| compound | symmetry | case | theory | quadrupole coupling constant of ⁶⁷Zn [MHz] | Voronoi spin population of the atom [electrons] |
|---|---|---|---|---|---|
| wurtzite ZnO | - | zinc–oxygen divacancy, charge +2, spin 1, about Cs symmetry, nucleus: Zn with 4 O at 1.94 to 2.01 Å, 2.01 Å from the atom with the most spin, mean of 2 alike, the higher in isotropic coupling's size of 2 such | PBEsol on HSE06 geometries | 7.95 | 0.020 |
| InGaZnO4 | P2/m | fluorine interstitial next to oxygen-site fluorine, Ga and Zn ordered in rows, charge +1, spin 1/2, on the O site with 2 Ga and 2 Zn at a mean 1.99 Å, about C1 symmetry, nucleus: Zn with 5 O at 1.96 to 2.13 Å, 2.13 Å from the atom with the most spin | r²SCAN on HSE06 geometries | -10.9 | 0.007 |
| diamond cubic Si | Fd-3m | zinc–vacancy pair, charge -1, spin 1/2, about Cs symmetry, nucleus: Zn with 6 Si at 2.72 to 2.78 Å, part of the defect, 2.78 Å from the atom with the most spin | PBEsol on HSE06 geometries | -3.15 | 0.021 |